DFT results

the CrSn2 (0001) surface (No. 181) (film thickness 5.0 Å) was studied in DFT (LDA), where its net magnetization equals 1.24 μB/atom. Within DFT (LDA), a sheet of Ge2WCrTe6 (No. 146) (1 ML) is found to have a net magnetization of 0.27 μB/atom.